formula	space group	case	method	remark	result
YRhAu₂	#123	Hf substituting for Y, 1 in every 8 substituted	r²SCAN	-	mean density of states in a window of roughly ±0.4 eV centred on EF 0.216 states/eV per atom
δ-Al₃Ni₂	#164	Mo substituting for Ni, 1 in every 12 substituted	AM05	-	mean density of states in a window of roughly ±0.4 eV centred on EF 0.391 states/eV per atom
Ca₂Pt₄ZnSn₃	#115	neutral Sn vacancy (5-fold site), 30-atom simulation cell	BEEF-vdW	-	mean density of states in a window of roughly ±0.4 eV centred on EF 0.490 states/eV per atom
Sr₂MnRh₄Sb₃	#115	-	LDA	not the ground state	mean density of states in a window of roughly ±0.4 eV centred on EF 0.704 states/eV per atom; spin polarization ratio near the Fermi energy -3.34 %; maximum spin magnetic moment on a single atom 3.751 Bohr magnetons
LaBiRu₂O₆	#146	Pb substituting for Bi, 1 in every 4 substituted	r2SCAN+rVV10	doubtful: the average over energy may be far from the value at the Fermi level itself, and can even change the other way	mean density of states in a window of roughly ±0.4 eV centred on EF 0.717 states/eV per atom
Y₄Zn₃Al	#47	neutral Y vacancy (next to 2 Al and 6 Zn), 32-atom simulation cell	LDA	-	mean density of states in a window of roughly ±0.4 eV centred on EF 0.840 states/eV per atom
Ta12Cr	R-3m	-	r²SCAN	-	mean density of states in a window of roughly ±0.4 eV centred on EF 0.751 states/eV per atom
MnAl₆	#63	Cr substituting for Mn, 1 in every 4 substituted	HISS	-	mean density of states in a window of roughly ±0.4 eV centred on EF 0.203 states/eV per atom
YPtSi	#62	-	r²SCAN	-	mean density of states in a window of roughly ±0.4 eV centred on EF 0.369 states/eV per atom
CuNi₂GeO₆	#146	-	GGA-PBEsol	-	mean density of states in a window of roughly ±0.4 eV centred on EF 0.697 states/eV per atom; spin polarization ratio near the Fermi energy 0.17 %; maximum spin magnetic moment on a single atom 0.834 Bohr magnetons
bcc In	-	-	GGA-PBEsol	doubtful	mean density of states in a window of roughly ±0.4 eV centred on EF 0.554 states/eV per atom
In₄Ga₃BSb₈	#156	-	GGA-PBEsol	-	mean density of states in a window of roughly ±0.4 eV centred on EF 0.112 states/eV per atom; mixing enthalpy with respect to P3m1 InBSb₂ and P3m1 InGaSb₂ -1.928 meV/atom
HfZr3O	Pm-3m	-	HSE	-	mean density of states in a window of roughly ±0.4 eV centred on EF 0.561 states/eV per atom
Hf₃TaRu₄	#123	-	r2SCAN+rVV10	-	mean density of states in a window of roughly ±0.4 eV centred on EF 0.565 states/eV per atom
PtSeTe	#156	neutral Te vacancy (site 1 of 5), 45-atom simulation cell	r2SCAN+D3(BJ)	-	mean density of states in a window of roughly ±0.4 eV centred on EF 0.330 states/eV per atom
Co₃Ru₃Ge₂Si	#189	-	r2SCAN+rVV10	-	mean density of states in a window of roughly ±0.4 eV centred on EF 0.686 states/eV per atom; spin polarization ratio near the Fermi energy -49.46 %; maximum spin magnetic moment on a single atom 1.843 Bohr magnetons